compound & space group & case & functional & remark & result \\
\hline
delafossite AgAlO2 & R-3m & temperature: 300 & Boltzmann equation in r2SCAN & - & Tr(κ_L)/3 at 300 K from DFT (r2SCAN) and the Boltzmann transport equation 43.36 W m⁻¹ K⁻¹; smallest principal value of the lattice thermal conductivity tensor at 300 K calculated with the r²SCAN functional 37.98 W m⁻¹ K⁻¹; ratio of the largest to the smallest principal lattice thermal conductivity at 300 K calculated with r2SCAN 1.2; mean relative phonon linewidth at 300 K (r2SCAN) 0.9 %; wave-like tunneling fraction of the lattice thermal conductivity at 300 K from the Boltzmann transport equation with r2SCAN 0.41 % \\
W6ReIr & Pm-3 & - & r2SCAN & - & absorption length at 30.4 nm (TDDFT) 15.9 nm; absorption length at 58.4 nm (TDDFT) 4.4 nm; R(30.4 nm) from TDDFT 0.61 %; R(58.4 nm) from TDDFT 39.9 % \\
LaTa7O19 & P-6c2 & - & r2SCAN with independent particles and HSE06's gap & - & Abbe's number 28.8; polarization anisotropy of the absorption onset 0.29 eV; ε_∞ (IPA) 4.67; photovoltaic efficiency limit for an absorber thickness of 500 nm 0.0 %; absorption coefficient at 589 nm 0.00 per μm \\
AlTa3N4 & Pm-3m & - & r2SCAN, for the best-conducting or the mean polarisation & above a zero of ε1 at 4.10 eV that is too damped to count & energy of the lowest-lying plasmon mode for the most conducting or the mean polarization 16.00 eV \\
Pb2Cu3PdO7 & P2/m & - & r2SCAN & - & theoretical density 8.25 g/cm^3; ΔE vs. competing phases 70 meV atom⁻¹; E_coh per atom 3.99 eV per atom \\
La5CuGeS4 & R3m & - & r2SCAN & the magnetic order is undecided & max. atomic moment 0.09 Bohr magnetons; saturation magnetization 0.02 T; absolute value of the spin polarization at E_F 9 % \\
Y4Te3Se & P-3m1 & - & r2SCAN+rVV10 & - & mean atomic volume 28 Å³ per atom \\
CuTi6NbN8 & Fm-3m & - & r2SCAN & - & ΔE_f -1.5 eV per atom \\
LiLa2O3 & Immm & - & PBEsol & - & ΔE_f -2.9 eV per atom \\
Ti8C4Bi & C2/m & - & r2SCAN & - & theoretical density 5.89 g/cm^3; ΔE vs. competing phases 25 meV atom⁻¹; E_coh per atom 6.13 eV per atom; DOS at E_F 0.52 per eV per atom \\
Y3InS2 & P63/mmc & element: In, at: M & r2SCAN, harmonic & - & min ω_opt(Γ) (r2SCAN, < 0 if imaginary) 49 cm^-1; highest Γ-point phonon frequency without LO-TO splitting (r2SCAN) 297 cm^-1; min. cell-doubling phonon freq. (r2SCAN, imaginary as negative) 16 cm^-1; r2SCAN imaginary soft-mode frequency (most negative value, 0 if none) 0 cm^-1; highest r2SCAN phonon frequency 303 cm^-1; first moment of the normalized r2SCAN phonon density of states 170 cm^-1 \\
LiIrIn2 & Fm-3m & - & r2SCAN+rVV10, with independent particles & - & Im(ñ) of the film at 193 nm 2.87; film refractive index at 193 nm 1.89; film thickness required to reach an optical density of 3 at 193 nm 37 nm \\